H-terminated Si(110) except at the reaction site, reaction SiH3CH3(g) → SiH3* + CH3* (dissociative adsorption) at two top atoms that surface each other across a trough (bare Si and bare Si), 1.25 nm² surface cell / transition-state theory on RPBE//r2SCAN+rVV10 (remark: r2SCAN+rVV10 missed its lab check on barriers) / log10 of the rate of crossing the barrier in s⁻¹ (from the gas at 1 Torr, per free site, 400 °C) -5.9 / log10 of the rate of crossing the barrier in s⁻¹ (from the gas at 1 Torr, per free site, 600 °C) -4.1 / log10 of the rate of crossing the barrier in s⁻¹ (from the gas at 1 Torr, per free site, 800 °C) -2.9 / log10 of the rate of crossing the barrier in s⁻¹ (from the gas at 1 Torr, per free site, 1000 °C) -2.1
otherwise H-covered Si(001)-2×1, reaction PH3(g) → PH2* + H* (dissociative adsorption; PH2 goes to the Si atom and H to the Ge atom) at the two atoms of one dimer (bare Si and bare Ge), 2.36 nm² cell / transition-state theory on r2SCAN+rVV10 (remark: this method missed its lab check on barriers) / log10 of the rate of crossing the barrier in s⁻¹ (from the gas at 1 Torr, per free site, 600 °C) 4.8 / log10 of the rate of crossing the barrier in s⁻¹ (from the gas at 1 Torr, per free site, 800 °C) 4.4 / log10 of the rate of crossing the barrier in s⁻¹ (from the gas at 1 Torr, per free site, 1000 °C) 4.1 / log10 of the rate constant of crossing the barrier in s⁻¹ (from the adsorbed state, 400 °C) 7.8 / log10 of the rate constant of crossing the barrier in s⁻¹ (from the adsorbed state, 600 °C) 8.8 / log10 of the rate constant of crossing the barrier in s⁻¹ (from the adsorbed state, 800 °C) 9.5
amorphous SiO2 with 4.1 OH per nm², etch step (*O)3Si(OH) + HF(g) → (*O)3SiF + H2O(g) (HF replacing OH), at a site where one Si atom starts bonded to O at 1.59, O at 1.61, O at 1.64, O at 1.65 Å, 1.45 nm² cell / transition-state theory on r2SCAN+rVV10 (remark: this method missed its lab check on barriers; a lower path may exist; one patch of a glass that a learned potential made; one site of one small amorphous model; the surface is metastable, as it has a lower form) / log10 of the rate of crossing the barrier in s⁻¹ (from the gas at 1 Torr, per free site, 250 °C) -4.7 / log10 of the rate of crossing the barrier in s⁻¹ (from the gas at 1 Torr, per free site, 600 °C) -1.9 / log10 of the rate constant of crossing the barrier in s⁻¹ (from the adsorbed state, 25 °C) -11.4 / log10 of the rate constant of crossing the barrier in s⁻¹ (from the adsorbed state, 250 °C) -1.0 / log10 of the rate constant of crossing the barrier in s⁻¹ (from the adsorbed state, 600 °C) 4.5
otherwise H-covered Si(001)-2×1, with one Ga atom in the nearest like top site that isn't bonded to the site, reaction SiHCl3(g) → SiHCl2* + Cl* (dissociative adsorption) at the two atoms of one dimer (bare Si and bare Si), no H on Ga, 2.36 nm² cell / transition-state theory on HSE06-D3(BJ)//r2SCAN+rVV10 (remark: r2SCAN+rVV10 missed its lab check on barriers) / log10 of the rate of crossing the barrier in s⁻¹ (from the gas at 1 Torr, per free site, 400 °C) 3.8 / log10 of the rate of crossing the barrier in s⁻¹ (from the gas at 1 Torr, per free site, 600 °C) 3.3 / log10 of the rate of crossing the barrier in s⁻¹ (from the gas at 1 Torr, per free site, 800 °C) 3.0 / log10 of the rate of crossing the barrier in s⁻¹ (from the gas at 1 Torr, per free site, 1000 °C) 2.8 / log10 of the rate constant of crossing the barrier in s⁻¹ (from the adsorbed state, 400 °C) 10.4 / log10 of the rate constant of crossing the barrier in s⁻¹ (from the adsorbed state, 600 °C) 10.7
clean Si(001)-2x1, one subsurface P just under the site, reaction Si2H6(g) → Si2H5* + H* (dissociative adsorption) at the two atoms of one dimer (bare Si and bare Si), 2.36 nm² surface cell / transition-state theory on r2SCAN+rVV10 (remark: this method missed its lab check on barriers) / log10 of the rate of crossing the barrier in s⁻¹ (from the gas at 1 Torr, per free site, 400 °C) 3.0 / log10 of the rate of crossing the barrier in s⁻¹ (from the gas at 1 Torr, per free site, 600 °C) 2.9 / log10 of the rate of crossing the barrier in s⁻¹ (from the gas at 1 Torr, per free site, 800 °C) 2.8 / log10 of the rate of crossing the barrier in s⁻¹ (from the gas at 1 Torr, per free site, 1000 °C) 2.8 / log10 of the rate constant of crossing the barrier in s⁻¹ (from the adsorbed state, 400 °C) 9.7 / log10 of the rate constant of crossing the barrier in s⁻¹ (from the adsorbed state, 600 °C) 10.4
amorphous Al2O3 film surface carrying 7.2 fluorine atoms per nm², ligand transfer F* + SiHCl(CH3)2 → Cl* + SiHF(CH3)2, which hands Cl to a top Al atom (originally bonded to 2 O and 2 F), 1.11 nm² surface cell / transition-state theory on HSE06-D3(BJ)//r2SCAN+rVV10 (remark: r2SCAN+rVV10 missed its lab check on barriers; one patch of a glass that a learned potential made; the barrier may be largely the molecule's release from another site; the surface is metastable, as it has a lower form) / log10 of the rate of crossing the barrier in s⁻¹ (from the gas at 1 Torr, per free site, 150 °C) -1.1 / log10 of the rate of crossing the barrier in s⁻¹ (from the gas at 1 Torr, per free site, 250 °C) -0.9 / log10 of the rate of crossing the barrier in s⁻¹ (from the gas at 1 Torr, per free site, 350 °C) -0.7 / log10 of the rate constant of crossing the barrier in s⁻¹ (from the adsorbed state, 150 °C) 0.9 / log10 of the rate constant of crossing the barrier in s⁻¹ (from the adsorbed state, 250 °C) 3.1 / log10 of the rate constant of crossing the barrier in s⁻¹ (from the adsorbed state, 350 °C) 4.6
otherwise H-saturated Ge(001)(2×1), reaction Si3H8(g) → Si2H5* + SiH3* (dissociative adsorption) at the two atoms of one dimer (bare Ge and bare Ge), 2.56 nm² surface cell / transition-state theory on HSE06-D3(BJ)//r2SCAN+rVV10 (remark: r2SCAN+rVV10 missed its lab check on barriers; one fragment hasn't reached its own site) / log10 of the rate of crossing the barrier in s⁻¹ (from the gas at 1 Torr, per free site, 300 °C) 3.7 / log10 of the rate of crossing the barrier in s⁻¹ (from the gas at 1 Torr, per free site, 400 °C) 3.2 / log10 of the rate of crossing the barrier in s⁻¹ (from the gas at 1 Torr, per free site, 500 °C) 2.8 / log10 of the rate constant of crossing the barrier in s⁻¹ (from the adsorbed state, 300 °C) 9.5 / log10 of the rate constant of crossing the barrier in s⁻¹ (from the adsorbed state, 400 °C) 9.8 / log10 of the rate constant of crossing the barrier in s⁻¹ (from the adsorbed state, 500 °C) 10.0
AlN(10-10) with NH2 and H coadsorbed on all surface Al and N sites, respectively (one per site), reaction N-AlMe(OiPr)* + NH2 → N-Al(OiPr)(CH2)* + NH3 (hydrogen abstraction by a radical; following N-H* + AlMe2(OiPr) → N-AlMe(OiPr)* + CH4; the grafted Al is bonded to one N and one NH2 of the surface), 0.93 nm² supercell / transition-state theory on r2SCAN+rVV10 (remark: not checked against measurements) / log10 of the rate of crossing the barrier in s⁻¹ (from the gas at 1 Torr, per free site, 100 °C) 4.3 / log10 of the rate of crossing the barrier in s⁻¹ (from the gas at 1 Torr, per free site, 200 °C) 4.1 / log10 of the rate of crossing the barrier in s⁻¹ (from the gas at 1 Torr, per free site, 300 °C) 4.0 / log10 of the rate of crossing the barrier in s⁻¹ (from the gas at 1 Torr, per free site, 400 °C) 3.9 / log10 of the rate constant of crossing the barrier in s⁻¹ (from the adsorbed state, 100 °C) 10.6 / log10 of the rate constant of crossing the barrier in s⁻¹ (from the adsorbed state, 200 °C) 10.8